## a-Si:H with C_H = 10 at.% (simulation cell: H₁₂Si₁₀₈), reaction Si-H + CH3OH → Si-OCH3 + H2 of one molecule with one Si-H bond, at one 1.5 Å bond picked as typical, with the attacked Si bonded to H at 1.50, Si at 2.38, Si at 2.39 and Si at 2.41 Å, and the leaving H to 1 Si
r2SCAN on r2SCAN+rVV10 geometries results
remark: barely checked against measurements; a learned potential made the glass; some cells of the glass have a lower form; probably about 0.2 eV too low, to judge by coupled cluster on molecules
transition-state energy (relative to the free gas and the empty glass): 2.68 eV

## glassy phosphosilicate network of composition Si₃₂P₄O₇₄ with 0.125 P atoms per Si, reaction P=O + HCl → P(Cl)-OH of one molecule with one P=O bond, mean over 3 typical bonds
r2SCAN+rVV10 results
remark: barely checked against measurements; the glass is a bond-switching model; probably about 0.2 eV too low, to judge by coupled cluster on molecules; many such bonds gave no path
transition-state energy (relative to the free gas and the empty glass): 1.21 eV
activation barrier (from the molecule's lowest state beside the bond): 1.48 eV

## amorphous GeSe, reaction Ge-Se + NH3 → Ge-NH2 + H-Se of one molecule with one Ge-Se bond, lowest found in a search over such bonds
rev-vdW-DF2 on r2SCAN+rVV10 geometries results
remark: barely checked against measurements; a learned potential made the glass; probably about 0.2 eV too low, to judge by coupled cluster on molecules
transition-state energy (relative to the free gas and the empty glass): 0.95 eV

## amorphous GeS2, reaction Ge-S + H2S → Ge-SH + H-S of one molecule with one Ge-S bond, at one 2.15 Å bond picked for a low transition state, with the attacked Ge bonded to 3 S, and the leaving S to 2 Ge at an angle of 105° to the bond
r2SCAN+rVV10 results
remark: barely checked against measurements; a learned potential made the glass; probably about 0.2 eV too low, to judge by coupled cluster on molecules; the attacked bond doesn't fully break
transition-state energy (relative to the free gas and the empty glass): -0.30 eV
activation barrier (from the molecule's lowest state beside the bond): 0.82 eV

## sp²-bonded a-BN, reaction B-N + H2S → B-SH + H-N of one molecule with one B-N bond, at one 1.48 Å bond picked for a low transition state and for a low product, with the attacked B bonded to 3 N, and the leaving N to 3 B at angles of 102° and 143° to the bond
r2SCAN on r2SCAN+rVV10 geometries results
remark: barely checked against measurements; the glass is a bond-switching model; probably about 0.2 eV too low, to judge by coupled cluster on molecules; the highest of 2 saddles
transition-state energy (relative to the free gas and the empty glass): 0.53 eV
activation barrier (from the molecule's lowest state beside the bond): 0.65 eV

## noncrystalline SiO₂ surface with 4.1 OH per 100 Å², etch step (*O)SiF3 + HCl(g) + NH3(g) → *OH + NH3(g) + SiClF3(g) (HCl breaking the last Si-O back bond, with NH3 as the proton's relay; once the site has reacted with 2 HF), at the Si that starts bonded to F at 1.56, F at 1.57, F at 1.57 and O at 1.60 Å, whose 1.60 Å bond breaks, 1.45 nm² cell
rev-vdW-DF2//r2SCAN+rVV10 results
remark: r2SCAN+rVV10 missed its lab check on barriers; a barrierless path may exist; a higher saddle may lie on the way; one patch of a glass that a learned potential made; one site of one small amorphous model; the saddle covers only a later part of the step; the surface is metastable, as it has a lower form
transition-state energy (relative to the separated reactants): -0.47 eV

## hydroxyl-terminated hexagonal La₂O₃(0001) with a surface OH density of 10.0 nm⁻², reaction O-H* + WF6 → O-WF5* + HF (first ligand exchange), 1.20 nm² cell
r2SCAN+rVV10 results
remark: this method missed its lab check on barriers; a higher saddle may lie on the way; other bonds change too
transition-state energy (relative to the separated reactants): -2.32 eV
reverse barrier (from the adsorbed products): 0.80 eV

## amorphous SnO2, reaction Sn-O + CH3OH → Sn-OCH3 + H-O of one molecule with one Sn-O bond, at one 2.09 Å bond picked for a low product, with the attacked Sn bonded to 6 O, and the leaving O to 3 Sn at angles of 106° and 124° to the bond
PBE0-D3(BJ) on r2SCAN+rVV10 geometries results
remark: barely checked against measurements; a learned potential made the glass; probably about 0.2 eV too low, to judge by coupled cluster on molecules; the search is unsure in glasses with a metal; a higher saddle may lie on the way
transition-state energy (relative to the free gas and the empty glass): 1.62 eV

## Si₄₄O₆₆ model of amorphous SiOₓ with x = 1.5, reaction Si-O + HCl → Si-Cl + H-O of one molecule with one Si-O bond, lowest found in a search over such bonds
PBE0-D3(BJ) on r2SCAN+rVV10 geometries results
remark: barely checked against measurements; the glass is a bond-switching model; probably about 0.2 eV too low, to judge by coupled cluster on molecules
transition-state energy (relative to the free gas and the empty glass): 0.23 eV

## Si₄₀O₇₀ model of amorphous SiOₓ with x = 1.75, reaction Si-Si + HCl → Si-Cl + H-Si of one molecule with one Si-Si bond, at one 2.34 Å bond picked as typical, with the attacked Si bonded to 3 O and 1 Si, and the leaving Si to 3 O and 1 Si at angles of 102°, 115° and 120° to the bond
r2SCAN on r2SCAN+rVV10 geometries results
remark: barely checked against measurements; the glass is a bond-switching model; other bonds change too; probably about 0.2 eV too low, to judge by coupled cluster on molecules; the highest of 2 saddles
transition-state energy (relative to the free gas and the empty glass): 1.61 eV
activation barrier (from the molecule's lowest state beside the bond): 1.58 eV

## bare monoclinic HfO₂(1̄11), reaction ZrCp(NMe2)3 → Zr(C5H5)(NMe2)2* + NMe2* (dissociative adsorption), 1.31 nm² cell
RPBE//r2SCAN+rVV10 results
remark: r2SCAN+rVV10 missed its lab check on barriers
transition-state energy (relative to the separated reactants): 1.22 eV
reverse barrier: 0.71 eV

## chlorine-passivated Si(100)-2×1 surface with one chlorine atom on each dimer atom, etch step (*Si)2(*SiCl)Si• + Cl2(g) → (*Si)2(*SiCl)SiCl + Cl(g) (the dangling bond taking Cl from Cl2), 1.18 nm² cell
r2SCAN+rVV10 results
remark: this method missed its lab check on barriers; a higher saddle may lie on the way; semilocal DFT tends to lower or remove radicals' barriers; without the halogen atom's spin-orbit coupling
transition-state energy (relative to the separated reactants): -0.14 eV

## amorphous LaAlO₃ network, reaction Al-O + NH3 → Al-NH2 + H-O of one molecule with one Al-O bond, at one 1.76 Å bond picked as typical, with the attacked Al bonded to 4 O, and the leaving O to 2 Al and 1 La at angles of 120° and 134° to the bond
r2SCAN on r2SCAN+rVV10 geometries results
remark: barely checked against measurements; a learned potential made the glass; other bonds change too; probably about 0.2 eV too low, to judge by coupled cluster on molecules; the search is unsure in glasses with a metal; the attacked bond doesn't fully break
transition-state energy (relative to the free gas and the empty glass): 2.22 eV
activation barrier (from the molecule's lowest state beside the bond): 0.19 eV

## amorphous ZnSnO3, reaction Sn-O + H2O → Sn-OH + H-O of one molecule with one Sn-O bond, lowest found in a search over such bonds
r2SCAN on r2SCAN+rVV10 geometries results
remark: barely checked against measurements; a learned potential made the glass; probably about 0.2 eV too low, to judge by coupled cluster on molecules; the search is unsure in glasses with a metal; the molecule may have easier ways to react; the attacked bond doesn't fully break
transition-state energy (relative to the free gas and the empty glass): 0.51 eV

## amorphous As₂Se₃ network, reaction As-Se + HF → As-F + H-Se of one molecule with one As-Se bond, at one 2.41 Å bond picked as typical, with the attacked As bonded to 3 Se, and the leaving Se to 2 As at an angle of 94° to the bond
rev-vdW-DF2 on r2SCAN+rVV10 geometries results
remark: barely checked against measurements; a learned potential made the glass; probably about 0.2 eV too low, to judge by coupled cluster on molecules; the highest of 2 saddles
transition-state energy (relative to the free gas and the empty glass): 0.86 eV
activation barrier (from the molecule's lowest state beside the bond): 1.26 eV

## amorphous Ga₂O₃ network, reaction Ga-O + NH3 → Ga-NH2 + H-O of one molecule with one Ga-O bond, mean over 3 typical bonds
rev-vdW-DF2 on r2SCAN+rVV10 geometries results
remark: barely checked against measurements; a learned potential made the glass; probably about 0.2 eV too low, to judge by coupled cluster on molecules; the search is unsure in glasses with a metal; at some sites the attacked bond doesn't fully break; a higher saddle may lie on the way; at some sites it includes a lasting rearrangement of the glass
transition-state energy (relative to the free gas and the empty glass): 2.33 eV